Computed values

1. Ti4NiAl11 (P4mm): r²SCAN resistivity times mean free path along worst axis 160 ×10⁻¹⁶ Ω m²
2. AgNaCsF6 (C2): r²SCAN mean Bader charge (Cs) 0.96 e, mean Bader charge (Na) 0.91 e, mean Bader charge (Ag) 1.78 e, mean Bader charge (F) -0.61 e